DFT results

We ran optB88-vdW+U on hexagonal LuCuO₂ (lutetium copper oxide) (#194) and found that its calculated smallest direct gap is 2.996 eV. When tetragonal Ti-Ir-Ru-Al compound TiIrRuAl₆ (#99) is calculated with HSE06, the calculated band gap is 0.0 eV. We ran r2SCAN+D3(BJ) on Ga3TeSe2 (Cm) (-0.5% biaxial strain in the (001) plane) and found that its energy relative to the unstrained cell is 0.280 meV/atom and its mean in-plane stress, positive in tension is -0.340 GPa. We ran SevenNet-l3i5 (machine-learned potential) on monoclinic Lu₆N₃S₂O (#12) and found that its volume is 15 Å³ per atom. We ran HSE06 on rhombohedral Sr-Al-Sn compound Sr₂Al₃Sn (#166) and found that its density of states within about 0.2 eV of the Fermi level is 0.357 states/eV per atom. When tetragonal Ta-Ru-Al compound TaRu₄Al₃ (#123) is calculated with PBEsol, the resistivity at 300 K is 11 μΩ cm. We ran r2SCAN+D3(BJ) on orthorhombic AtCl₃ (#36) ([100], [001] shear strain component = +3.6%) and found that its mean distance to the nearest neighbour is 2.535 Å, its shortest distance from At to its first shell of neighbours is 2.460 Å and its longest distance from At to its first shell of neighbours is 2.768 Å. When rhombohedral VCu₃SSe₃ (#160) is calculated with PET-OMAD-S+D3(BJ) (machine-learned potential), the volume is 19 Å³ per atom. We ran r²SCAN on orthorhombic Zn₃BeSe₂Te₂ (#25) and found that its static permittivity is 10. We ran r2SCAN+SOC on tetragonal CdBeGe₂As₄ (#121) (remark: doubtful: it includes the strain energy of another functional's geometry) and found that its energy of formation is -0.2 eV per atom. We ran HSE06+BSE on tetragonal Fr₂AsOCl₄F (#107) and found that its binding energy of the lowest direct exciton is 2.259 eV and its energy of the lowest bright exciton is 1.153 eV. We ran PBEsol on CsLaS2 (R-3m) (on the lattice of CsErS2) and found that its mean distance to the nearest neighbour is 2.935 Å and its mean distance from the La site to its 6 nearest neighbours is 2.808 Å. We ran r²SCAN on Cu2Si (Fm-3m) (on the lattice of Cu2Ge) (remark: without LO-TO splitting) and found that its top optical phonon is 288 cm⁻¹. When trigonal Ru-Al compound Ru₂Al₇ (#162) is calculated with MS-B86bl, the volume is 15 Å³ per atom. When orthorhombic ordered Mg₀.₇₅Zn₀.₂₅S (#65) is calculated with r2SCAN-L, the volume is 17 Å³ per atom. In the lab, HgSe (F-43m) shows a band gap of 0.0 eV (zero-gap material). When trigonal mercury selenide (#154) is calculated with SCAN0, the calculated band gap is 2.9 eV. We ran HSE06 on tetragonal La-Cu compound La₂Cu (#140) and found that its bulk modulus is 35 GPa. When B2 MnNi is calculated with r2SCAN+SOC, the density of states within about 0.2 eV of the Fermi level is 0.538 states/eV per atom, the largest spin moment on one atom is 3.854 μB and the largest orbital moment on one atom, in size is 0.047 μB. When ErIrSi3 (I4mm) is calculated with PBEsol+U, the net moment is 0.5 μB per atom. We ran PET-OMAD-S+D3(BJ) (machine-learned potential) on Li2Nb2Se3S (P3m1) (+3% uniaxial strain along [11-20], other dimensions held) and found that its lowest optical phonon at the zone centre (negative if imaginary) is 51.94 cm⁻¹. We ran r2SCAN+rVV10 on trigonal CsNaCrCl₆ (cesium sodium chromium chloride) (#149) (using the CsNaMoCl₆ cell parameters) and found that its largest spin moment on one atom is 2.271 μB. We ran BEEF-vdW on hexagonal LiVTe₂ (lithium vanadium telluride) (#194) ((0001)-plane biaxial strain: +2%, cell clamped out of plane) (remark: doubtful: the result may have an error that comes from the set-up or the analysis) and found that its lowest optical phonon at the zone centre (negative if imaginary) is -124.6 cm⁻¹. We ran r2SCAN+SOC on rhombohedral In₅N₄P (#160) (at 20 GPa) and found that its volume is 15 Å³ per atom. When trigonal HfVInN (hafnium vanadium indium nitride) (#164) is calculated with r2SCAN+D3(BJ)-ATM, the volume is 15 Å³ per atom.